We ran r2SCAN meta-GGA on Zn₂CdCa₃N₂As₂ (Pm) and found that its average distance from Ca to its 2 nearest neighbors is 2.447 Å and its average distance from Cd to its 2 nearest neighbors is 2.466 Å. We ran r2SCAN meta-GGA on ZnCa₂NAs (P2₁/m) and found that its average distance from Ca to its 2 nearest neighbors is 2.472 Å.